We ran r2SCAN on Mo3S3Br in R-3 and found that its optical reflectivity R at 450 nm is 41 %, its optical reflectivity R at 550 nm is 39 %, its optical reflectivity R at 633 nm is 42 % and its optical reflectivity R at 650 nm is 42 %.